Simulation summary

Crystal; Symmetry; Method; Result
OsTe2; Pnnm; DFT-HSE06; calculated VBM–CBM gap 1.12 eV
Zr3AsS4; R-3m; DFT-r2SCAN; "D_calc 4.28 g/cm^3; energy relative to the most stable decomposition products 50 meV per atom; atomisation energy per atom 5.62 eV atom⁻¹; D(EF) 0.26 per eV per atom"
Sn8Zn15GeSi8As32; P-4; r2SCANh; cell volume per atom 23.5 Å3/atom
Cs2Mg2Mo3O12; P213; DFT-HSE06; calculated smallest direct gap 5.82 eV